crystal & space group & functional & result \\
\hline
PtPoBr2 & P21/m & r2SCAN+rVV10 & mean Bader effective charge Q$_B$ of Pt -0.24 e; mean Bader effective charge Q$_B$ of Po 1.02 e; mean Bader effective charge Q$_B$ of Br -0.39 e \\
Na$_2$GaBS$_4$ & No. 82 & r²SCAN & mean Bader effective charge Q$_B$ of Na 0.86 e; mean Bader effective charge Q$_B$ of Ga 1.29 e; mean Bader effective charge Q$_B$ of B 1.63 e; mean Bader effective charge Q$_B$ of S -1.16 e \\
CoInSn & Fddd & r²SCAN & mean Bader effective charge Q$_B$ of Co -0.37 e; mean Bader effective charge Q$_B$ of In 0.27 e; mean Bader effective charge Q$_B$ of Sn 0.10 e \\
La$_2$Mg$_4$IrAu & No. 38 & r²SCAN & mean Bader effective charge Q$_B$ of La 1.22 e; mean Bader effective charge Q$_B$ of Mg 1.02 e; mean Bader effective charge Q$_B$ of Ir -3.64 e; mean Bader effective charge Q$_B$ of Au -2.88 e \\
GeSi15 & P1 & r²SCAN & mean Bader effective charge Q$_B$ of Ge -0.39 e; mean Bader effective charge Q$_B$ of Si 0.03 e \\
Ta$_9$VO$_{25}$ & No. 82 & r²SCAN & mean Bader effective charge Q$_B$ of Ta 3.06 e; mean Bader effective charge Q$_B$ of V 2.32 e; mean Bader effective charge Q$_B$ of O -1.20 e \\
La$_5$Rh$_2$Au$_5$ & No. 12 & r²SCAN & mean Bader effective charge Q$_B$ of La 1.53 e; mean Bader effective charge Q$_B$ of Rh -0.91 e; mean Bader effective charge Q$_B$ of Au -1.17 e \\
Ba$_3$Ag$_2$Ga$_4$ & No. 12 & r²SCAN & mean Bader effective charge Q$_B$ of Ba 1.24 e; mean Bader effective charge Q$_B$ of Ag -0.70 e; mean Bader effective charge Q$_B$ of Ga -0.58 e \\
Sc$_3$Mg$_2$Al & No. 123 & r²SCAN & mean Bader effective charge Q$_B$ of Sc 1.07 e; mean Bader effective charge Q$_B$ of Mg -0.56 e; mean Bader effective charge Q$_B$ of Al -2.08 e \\
Pt3Te2 & C2/c & r²SCAN & mean Bader effective charge Q$_B$ of Pt -0.33 e; mean Bader effective charge Q$_B$ of Te 0.49 e \\
NbWPd & P4/nmm & r²SCAN & mean Bader effective charge Q$_B$ of Nb 1.09 e; mean Bader effective charge Q$_B$ of W -0.33 e; mean Bader effective charge Q$_B$ of Pd -0.76 e \\
CsKNa2Se2 & P4mm & r2SCAN+rVV10 & mean Bader effective charge Q$_B$ of Cs 0.71 e; mean Bader effective charge Q$_B$ of K 0.81 e; mean Bader effective charge Q$_B$ of Na 0.81 e; mean Bader effective charge Q$_B$ of Se -1.57 e \\
VFeAu & No. 107 & r²SCAN & mean Bader effective charge Q$_B$ of V 1.03 e; mean Bader effective charge Q$_B$ of Fe 0.06 e; mean Bader effective charge Q$_B$ of Au -1.09 e \\
ZrPtSi2 & Cmcm & r²SCAN & mean Bader effective charge Q$_B$ of Zr 1.58 e; mean Bader effective charge Q$_B$ of Pt -2.39 e; mean Bader effective charge Q$_B$ of Si 0.40 e \\
CaLaPt & No. 123 & r²SCAN & mean Bader effective charge Q$_B$ of Ca 1.11 e; mean Bader effective charge Q$_B$ of La 1.21 e; mean Bader effective charge Q$_B$ of Pt -2.32 e \\
C$_{10}$H$_{13}$BrO$_2$ & No. 4 & r2SCAN+rVV10 & mean Bader effective charge Q$_B$ of C 0.17 e; mean Bader effective charge Q$_B$ of H 0.05 e; mean Bader effective charge Q$_B$ of O -1.12 e; mean Bader effective charge Q$_B$ of Br -0.16 e \\
Sr$_2$Pd$_4$Sb$_3$P & No. 115 & r²SCAN & mean Bader effective charge Q$_B$ of Sr 1.44 e; mean Bader effective charge Q$_B$ of Pd -0.57 e; mean Bader effective charge Q$_B$ of Sb -0.03 e; mean Bader effective charge Q$_B$ of P -0.50 e \\
NiPt$_5$Ga$_2$ & No. 55 & r²SCAN & mean Bader effective charge Q$_B$ of Ni 0.39 e; mean Bader effective charge Q$_B$ of Pt -0.46 e; mean Bader effective charge Q$_B$ of Ga 0.96 e \\
NaPbInCl$_4$ & No. 11 & r2SCAN+rVV10 & mean Bader effective charge Q$_B$ of Na 0.87 e; mean Bader effective charge Q$_B$ of Pb 1.33 e; mean Bader effective charge Q$_B$ of In 0.78 e; mean Bader effective charge Q$_B$ of Cl -0.75 e \\
Y$_2$RhAgGa$_4$ & No. 38 & r²SCAN & mean Bader effective charge Q$_B$ of Y 1.67 e; mean Bader effective charge Q$_B$ of Rh -1.25 e; mean Bader effective charge Q$_B$ of Ag -0.92 e; mean Bader effective charge Q$_B$ of Ga -0.29 e \\
CuSn$_4$ & No. 123 & r²SCAN & mean Bader effective charge Q$_B$ of Cu -0.24 e; mean Bader effective charge Q$_B$ of Sn 0.06 e \\
Zr$_6$CoPd & No. 139 & r²SCAN & mean Bader effective charge Q$_B$ of Zr 0.51 e; mean Bader effective charge Q$_B$ of Co -1.22 e; mean Bader effective charge Q$_B$ of Pd -1.70 e \\
KUWO$_6$ & No. 74 & r2SCAN+U & mean Bader effective charge Q$_B$ of K 0.93 e; mean Bader effective charge Q$_B$ of U 2.90 e; mean Bader effective charge Q$_B$ of W 3.28 e; mean Bader effective charge Q$_B$ of O -1.18 e \\
Fe$_2$TiV$_3$(PO$_4$)$_6$ & No. 1 & r2SCAN+U & mean Bader effective charge Q$_B$ of Fe 1.58 e; mean Bader effective charge Q$_B$ of Ti 2.48 e; mean Bader effective charge Q$_B$ of V 2.16 e; mean Bader effective charge Q$_B$ of P 3.90 e; mean Bader effective charge Q$_B$ of O -1.48 e \\